Computed values

Formula & Space group & Functional & Average volume per atom [Å3/atom] \\
\hline
trigonal TlCdSeCl & P3m1, #156 & r2SCAN+rVV10 & 30.3 \\
tetragonal GdRuIrGe2 & I-4m2, #119 & DFT-r2SCAN & 17.7 \\